First-principles data

bismuth iridate (100) on a tin monoxide (001) substrate
functional: r2SCAN+rVV10
shortest distance across: 2.19 Å
interface dipole: 0.300 eV